Calculated properties

* Pt2GeSi in Pmc21, neutral Pt vacancy (site 2 of 4), 32-atom cell, from the pure elements: DFT-PBEsol defect formation energy 1.38 eV
* AlIn5AsSb5 in Cm, neutral vacant antimony site (VSb) (site 3 of 5), 36-atom supercell, referenced to the pure elements: DFT (r2SCAN) (remark: doubtful) defect formation energy 3.07 eV